Pb2ZrTiO6 (P4/mmm) / mBJ / hole mass (harmonic mean over directions) 0.541 m_e
GaAlN2 (P3m1), +2% uniaxial strain along [1-100], other dimensions held / PBEsol+D3 / hole mass (harmonic mean over directions) 0.597 m_e
ScGaB2N4 (P-42m) / PBEsol / hole mass (harmonic mean over directions) 1.207 m_e / shear modulus (Hill average) 82.05 GPa / Young's modulus (Hill average) 220.5 GPa / elastic constant C11 315.2 GPa / elastic constant C12 188.2 GPa
In2GaAlO6 (R3), (11-20)-plane biaxial strain: +1.5%, cell clamped out of plane / PBEsol (remark: doubtful) / hole mass (harmonic mean over directions) 1.862 m_e
K2TaSbO6 (P4/mmm) / r2SCAN (remark: doubtful) / hole mass (harmonic mean over directions) 1.224 m_e
ScGaO3 (R32) / r2SCAN (remark: doubtful) / hole mass (harmonic mean over directions) 1.447 m_e
GeSi2O6 (C2), +4.5% [100]/[010] shear strain / GLLB-SC (remark: doubtful) / hole mass (harmonic mean over directions) 4.012 m_e
Ag2PbO2 (C2/c), -4.5% biaxial strain parallel to (001) / PBE (remark: doubtful) / hole mass (harmonic mean over directions) 1.044 m_e
HfSn2N4 (Pm) / PBE (remark: doubtful) / hole mass (harmonic mean over directions) 1.502 m_e
scheelite-type NaReO4 / r2SCAN+rVV10 / hole mass (harmonic mean over directions) 3.047 m_e
ordered MoSe1.5Te0.5 (P-3m1) / optB86b-vdW / hole mass (harmonic mean over directions) 2.025 m_e
ordered Mg0.25Zn0.75O (Pmm2) / PBE+U (remark: doubtful) / hole mass (harmonic mean over directions) 0.740 m_e
GaAl3AsSb3 (Cm), (100)-plane biaxial strain: +2%, cell clamped out of plane / LDA (remark: doubtful: the gap is so narrow that the bands may be inverted) / hole mass (harmonic mean over directions) 0.085 m_e
Ruddlesden-Popper Sr2TiO4 (I4/mmm), at 2 GPa / PBEsol / hole mass (harmonic mean over directions) 1.425 m_e
ZrP2S6 (Fdd2) / LAK / hole mass (harmonic mean over directions) 1.643 m_e
WSeS, 2D sheet, uniaxial strain of +1.5% parallel to the shortest primitive vector / PBE / hole mass (harmonic mean over directions) 0.432 m_e / energy relative to the unstrained cell 2.519 meV/atom / uniaxial stress, positive in tension 1.808 N/m